First-principles data

wet chemical oxidation of the Cd-Te bond in CdTe (cluster model Cd(OH)(H2O)2-TeH) by aqueous Br2, 3 additional explicit water molecules, 1 M etchant, stepwise oxidation
functional: ωB97M-V/SMD//B3LYP-D4
remark: this method missed its lab check; rough, as its top isn't a saddle; the metal has fewer neighbors than in many solids, so may react far more easily than its film; the metal may hold too few waters; ωB97M-V's barriers on metals are below measured ones
ΔG‡ at 25 °C (maximum rise in G from the reactants or any prior minimum): 11.8 kJ/mol
base-10 logarithm of the per-bond Eyring rate in s⁻¹ at 25 °C and an etchant concentration of 1 mol L⁻¹: 10.7

reactant complex of the gas-phase reaction Ru(dmpd)2 + C6H5OH → Ru(OC6H5)(dmpd) + Hdmpd, singlet; second reactant: a molecular model of a phenolic hydroxyl; surface modeled: an oxidised carbon mask, or a resist; Hdmpd: 2,4-dimethyl-1,3-pentadiene, dmpd: 2,4-dimethylpentadienyl
functional: PBE0-D3(BJ)//ωB97X-D3(BJ)
remark: not checked against measurements
ΔH(298 K) relative to separated reactants: -34.7 kJ/mol

the reaction CHCHNH2* → CHCHNH* + H* on Ni/Si-terminated NiSi(010) (axes b < a < c)
functional: rev-vdW-DF2
remark: not checked against measurements
surface reaction energy ΔE, each adsorbate in its own cell: -0.48 eV

α-quartz SiO2, Al_Si-K_i complex, charge 0, C1 symmetry, atom: the defect's Al, with 4 O as neighbours
functional: PBEsol at r2SCAN's lattice
Einstein wavenumber ν̃_E in the stiffest direction with the remaining atoms held fixed: 628 cm^-1

2-electron reduction of aqueous [GeF(OH)5]²⁻, with uptake of 2 H⁺, to [GeOF(OH)]²⁻ and 3 H2O
functional: DLPNO-CCSD(T)/CBS//B3LYP-D4 plus ωB97M-V/SMD solvation with no outer waters
remark: the same calculation in ωB97M-V/SMD missed its lab check; the method's mean absolute error on like measurements is 0.29 V
E⁰ vs. standard hydrogen electrode: -0.23 V

formation of Ir(PF3)4 and HCl from IrH(PF3)4 and a free Cl atom via gas-phase abstraction
functional: r2SCAN-D4//ωB97X-D3(BJ)
remark: the same calculation in ωB97M-V missed its lab check on activation energies; strong spin-orbit coupling is left out
H(TS) − H(separated reactants) at 298 K on the doublet (S = 1/2) surface: -69.7 kJ/mol

gaseous MeNO2, name: nitromethane
functional: binary-encounter-Bethe (BEB) theory on G0W0 levels//ωB97X-D3(BJ)
remark: not checked against measurements
total electron ionization cross section at 100 eV: 7.48 Å²
total electron ionization cross section at 200 eV: 6.40 Å²
total electron ionization cross section at 500 eV: 3.98 Å²
total electron ionization cross section at 1000 eV: 2.47 Å²

the transition state of the gas-phase protolysis WBr5 + HN(CH3)2 → W(N(CH3)2)Br4 + HBr, doublet path
functional: ωB97X-D3(BJ)
distance between the W and Br atoms of the bond being broken: 2.82 Å
Mayer bond index of the breaking W···Br bond: 0.46
distance between the H and N atoms of the bond being broken: 1.58 Å
Mayer bond index of the breaking H···N bond: 0.16
incipient W–N bond distance: 2.00 Å
Mayer bond order of the incipient W···N bond: 0.99

an extra Rh atom in amorphous Al2O3, charge +1, mean over cells
functional: r²SCAN
remark: a learned potential made the glass
transition-state strain energy of the glass matrix for migration: 2.45 eV

2H-MoTe2 (P63/mmc) with As on 6.25% of the Te sites (1.6×10²¹ cm⁻³), bulk layered crystal, periodic array of neutral dopants, at the undoped r2SCAN+rVV10 lattice, no spin-orbit coupling
functional: r2SCAN on r2SCAN+rVV10 geometries
remark: not checked against measurements; its carriers are neither clearly free nor bound; the valence band edge is ill-defined
theoretical center of gravity of the in-gap impurity band relative to the valence-band maximum: 0.05 eV
theoretical in-gap impurity band minimum (energy above the VBM): -0.25 eV
theoretical in-gap impurity band top (VBM = 0): 0.43 eV
in-gap impurity band filling: 50 %
fraction of the in-gap impurity band localized on As: 9 %
contribution of the atoms neighboring As to the in-gap impurity band: 48 %

a Ga dangling bond (backed by two As and one O) near the interface of Al2O3 on Ga-terminated GaAs(001), 0.8 Å into the GaAs from interface 1, the upper cation-terminated (001) face of GaAs against Al2O3, total charge 0, reaction: among the atoms of Ga-H + HF, a step that breaks Ga-H, Al-O, Al-O, O-Al and F-H and forms Ga-O, O-Al, O-Al, Al-F, Al-F, Al-O, Al-O and H-H
functional: r2SCAN + transition-state theory with a kT/h prefactor
remark: one path at one site in one model; a more direct path may be much lower; the products have a lower arrangement; not checked against measurements
log10 of the ZPE-corrected reverse rate constant in s⁻¹ at 125 °C: -5.5
log10 of the ZPE-corrected reverse rate constant in s⁻¹ at 400 °C: 2.3

reaction Ir(hfac)(CO)2* → Ir(CO)2* + hfac* on Ir(211) precovered with 5.5 CH3 per nm², 1.82 nm² cell, hfac: hexafluoroacetylacetonate
functional: harmonic transition-state theory on RPBE//rev-vdW-DF2
remark: may be too fast, as any rise to the separated fragments isn't counted; the reactant is unbound in this method, so this means little
log10(k1/s⁻¹), forward step, T = 200 °C: 10.5
log10(k1/s⁻¹), forward step, T = 300 °C: 10.9
log10(k1/s⁻¹), forward step, T = 400 °C: 11.3

the aqueous cleavage of the Si-O bond of Si(OH)3-OH by H3PO4, 6 further explicit waters, etchant at 1 mol/L, an alternative to the lowest path found, associative path
functional: ωB97M-V/SMD//B3LYP-D4
remark: this method missed its lab check
ΔG‡ at 25 °C (maximum rise in G from the reactants or any prior minimum): 67.3 kJ/mol

adsorbate-free W(110), C atom (bonded to 2 H and 2 C) of intact adsorbed butanal, θ = 0.88 nm⁻²
functional: r2SCAN ΔSCF on r2SCAN+rVV10 geometries
remark: not checked against measurements
core-level C 1s binding-energy shift (relative to C bonded to 2 H and 2 C in gaseous butanal, 1.52 and 1.52 Å from its heavy neighbours, after adding the adsorbate-free surface's work function): -0.95 eV
initial-state part of the C 1s shift (relative to C bonded to 2 H and 2 C in gaseous butanal, 1.52 and 1.52 Å from its heavy neighbours, after adding the adsorbate-free surface's work function): 1.15 eV
final-state (screening) part of the C 1s shift (relative to C bonded to 2 H and 2 C in gaseous butanal, 1.52 and 1.52 Å from its heavy neighbours, after adding the adsorbate-free surface's work function): -2.10 eV

wurtzite GaN in P63mc, Mn on Ga's site next to Sn on Ga's site, charge +1, spin 2, about C1 symmetry, nucleus: Ga with 4 N at 1.94 to 1.96 Å, 3.16 Å from the atom with the most spin
functional: HSE
remark: the isotropic part lacks core polarization
⁶⁹Ga isotropic hyperfine coupling: 16.5 MHz
⁶⁹Ga anisotropic hyperfine parameter b (A∥ = a + 2b): 1.19 MHz

Ti at the Si site near the interface of HfO2/SiO2 on Si0.75Ge0.25(001) pseudomorphic to Si, 3.2 Å beneath interface 1 in Si0.75Ge0.25, upper (001) Si0.75Ge0.25–SiO2 interface
functional: TASK
remark: one site in one model; shallow levels aren't counted
equilibrium charge state with EF = E_VBM of Si0.75Ge0.25: 0.00 e
stable defect charge state at EF = EC of Si0.75Ge0.25: -1 e